Simulation summary

## Cd4Zn4S7Se (space group P3m1), Cu substituting for Zn (site 3 of 4), 1 in 12
PBEsol results
substitution energy: 1.8 eV

## Cd3SSeTe (space group Cc), Bi substitutional on Te (BiTe), 1 out of 6
MACE-MPA-0+D3(BJ) (machine-learned potential) results
substitution energy: 1.4 eV

## Zr3V3C (space group Fd-3m), N substitutional on C (N_C), 1 out of 4
r2SCAN results
substitution energy: -2.4 eV

## La4GeAs2 (space group I-42d), Bi substitutional on Ge (BiGe), 1 out of 4
PET-MAD-S 1.6 (machine-learned potential) results
substitution energy: 0.0 eV